DFT results

According to r²SCAN ΔSCF, N_i in Si-I (charge -1, atom: N with 2 Si at 1.64 Å, part of the defect) (remark: such values missed their lab check; one k-point can split like atoms by about 0.3 eV) has a N 1s core-level shift with respect to N_Si in the -1 charge state of -2.44 eV, an initial-state N 1s binding-energy shift with respect to the N_Si defect with charge -1 of -2.40 eV and a final-state component of the N 1s CLS (vs. N_Si with q = -1) of -0.04 eV. According to BEEF-vdW on rev-vdW-DF2 geometries, an ordered monolayer of the thiol C10H5F17S (R-SH → RS* + ½ H2, R = 1H,1H,2H,2H-perfluorodecyl) on adsorbate-free Cu(111) surface (3.04 molecules per nm², 1 per cell) (remark: not checked against measurements; without the metal adatoms that real thiolates bind) has an energy of reaction per attached molecule starting from the unfunctionalised substrate and the gas (negative if downhill) of -1.64 eV. According to ωB97M-V//ωB97X-D3(BJ), SnCl2⁻ formation by electron attachment to gas-phase SnFCl2 with loss of a neutral fluorine atom (remark: not checked against measurements) has a thermochemical reaction threshold ΔE(0 K) of 1.28 eV. According to HISS + transition-state theory with r²SCAN prefactors, oxygen vacancy in amorphous mixed In–Ga oxide, metal ratio In:Ga = 1:1 (180-atom sample no. 2) (remark: a learned potential made the glass; not checked against measurements; corrected for the glass's own relaxation) has a log10 of the effective defect diffusivity in cm²/s at 100 °C, Fermi level at the conduction band minimum, including trapping at charge 0 of -24.9, a log10 of the effective defect diffusivity in cm²/s at 200 °C, Fermi level at the conduction band minimum, including trapping at charge 0 of -19.8, a log10 of the effective defect diffusivity in cm²/s at 300 °C, Fermi level at the conduction band minimum, including trapping at charge 0 of -16.4 and a log10 of the effective defect diffusivity in cm²/s at 400 °C, Fermi level at the conduction band minimum, including trapping at charge 0 of -14.0. At the PBEsol ΔSCF on r²SCAN+rVV10 geometries level, an S atom (bonded to 3 O and C) of intact adsorbed MeSO3H on clean (100) surface of TiN (coverage 0.86 per nm²) (remark: its lab check passed, but had no case like this; at best metastable, as a reacted form is lower) shows a S 2p3/2 binding energy (referenced to the Fermi level, calibrated to one measured line) of 169.36 eV. According to TASK, interstitial O atom in the vicinity of the a-HfO2/a-InGaZn4O7 interface (1.2 Å into the amorphous HfO2 from interface 1, bonded to 2 O at charge +2, bonded to 2 Hf + 1 Zn at charge -2) (remark: one site in one model; the defect moves or rebonds away from this site; the same calculation in HSE06 missed its lab check) has an effective correlation energy U_eff at charge state 0 of 1.22 eV. At the scalar-relativistic PBE0 level, a free pair of neutral fluorine and sodium atoms (lowest electronic state found, head-on collision, by centre-of-mass energy) (remark: not checked against measurements) shows a distance of closest approach r_0 at E = 1 eV of 1.349 Å, a distance of closest approach r_0 at E = 3 eV of 1.295 Å, a distance of closest approach r_0 at E = 10 eV of 1.172 Å, a distance of closest approach r_0 at E = 30 eV of 0.977 Å, a distance of closest approach r_0 at E = 100 eV of 0.673 Å and a distance of closest approach r_0 at E = 300 eV of 0.4777 Å. According to scalar-relativistic LDA, a free pair of neutral lithium and krypton atoms (lowest electronic state found, head-on collision, by centre-of-mass energy) (remark: not checked against measurements) has a distance of closest approach r_0 at E = 1 eV of 1.887 Å, a distance of closest approach r_0 at E = 3 eV of 1.625 Å, a distance of closest approach r_0 at E = 10 eV of 1.323 Å, a distance of closest approach r_0 at E = 30 eV of 1.027 Å, a distance of closest approach r_0 at E = 100 eV of 0.706 Å and a distance of closest approach r_0 at E = 300 eV of 0.4868 Å.